compound; space group; case; theory; remark; near-Fermi-level density of states (DOS, window half-width ≈ 0.4 eV) [states/eV per atom]
CaSb2; Fddd; -; HSE; doubtful; 0.247
Sc8Se; P-62m; neutral Sc interstitial, 27-atom cell; r²SCAN; -; 1.109
PtRhV2; Cmmm; neutral vacant vanadium site, periodic cell with 32 atoms; HSE; -; 0.669
BiPd2Ba5; Fmmm; neutral interstitial Pd, periodic cell with 32 atoms; r2SCAN+SOC; -; 0.750
skutterudite Pt4LaGe12; -; neutral Ge-on-Pt antisite, periodic cell with 34 atoms; HSE; -; 0.332
In5Ga2Sb7; F222; Cd substituting for In (site 2 of 3), 20% Cd; GGA-PBEsol; -; 0.412
Pd20Te7; R-3; N substituting for Te (12-fold site), 1 in 7; r2SCAN+D3(BJ)-ATM; -; 0.505
Al2CoRu; Pmm2; neutral vacant Al site (next to 6 Al, 2 Co and 6 Ru), periodic cell with 24 atoms; GGA-PBEsol; -; 0.815
Ga5HfMg2; P-1; neutral interstitial Ga, periodic cell with 32 atoms; HISS; doubtful; 0.270
Cr4WSc; F-43m; -; vdW-DF3-opt2; -; 0.732
AuSc2Mg; P4/mmm; neutral vacant Sc site, periodic cell with 32 atoms; r2SCAN+D3(BJ); -; 0.623
AuAg4In7; Amm2; neutral Ag vacancy, 24-atom cell; GGA-PBEsol; -; 0.391